First-principles data

When C3H20N4Te10 [Fmm2] is calculated with r²SCAN+rVV10, the electron effective mass is 0.94 m0.

We ran SCAN+rVV10 on Sn4Te3SeH4I4 [R3m] and found that its electron effective mass is 0.50 m0.

When CdClI [C2/m, no. 12] is calculated with vdW-DF2, the electron effective mass is 0.27 m0.

We ran DFT (PBEsol) on AlBaGeH [P3m1, no. 156] (+1.5% uniaxial strain along [0001]) and found that its electron effective mass is 0.25 m0.

We ran r2SCAN meta-GGA on Al₃Ga₅SSe₇ [P3m1, no. 156] and found that its electron effective mass is 0.28 m0.

When O₉P₂Ti₂ [P2₁/c, no. 14] (-0.8% uniaxial strain along [010]) is calculated with HSE06 hybrid DFT (remark: doubtful), the electron effective mass is 5.23 m0.

When Cl₃I [P-1, no. 2] (at 0.5 GPa) is calculated with r²SCAN+rVV10, the electron effective mass is 0.65 m0.

When C4H5BrN2O [P-1] (-3% biaxial strain in the (001) plane, other dimensions held) is calculated with rVV10 (remark: doubtful), the electron effective mass is 3.16 m0.

When CN₄Si₂ [Aea2, no. 41] is calculated with WC, the electron effective mass is 0.94 m0.

When C₁₀H₈Br₂Cl₂N₂Pd [P-1, no. 2] (at 2 GPa) is calculated with rVV10 (remark: doubtful), the electron effective mass is 4.87 m0.

We ran DFT-LDA on epsilon-I₄Te (-1.2% biaxial strain in the (001) plane) and found that its electron effective mass is 1.29 m0.

When C₄H₇N₃S₂ [P2₁/c, no. 14] is calculated with HSE06+D3 (remark: doubtful: the cells may differ in a second way, such as a distortion that only some of them made, so their differences needn't come from the stated change), the electron effective mass is 0.84 m0.

When GaInMgO₄ [R3m, no. 160] (+0.8% biaxial strain in the (0001) plane) is calculated with DFT (PBEsol), the electron effective mass is 0.24 m0.

We ran r2SCAN meta-GGA on InS₂Sc [P6₃/mmc, no. 194] (-0.5% biaxial strain in the (10-10) plane) and found that its electron effective mass is 0.41 m0.

When Ba2Lu2O5 [C2/m] is calculated with r2SCAN meta-GGA, the electron effective mass is 0.42 m0.

When Pb₃STe₂ [Immm, no. 71] (+1.5% biaxial strain in the (010) plane) is calculated with GLLB-SC (remark: doubtful), the electron effective mass is 0.18 m0.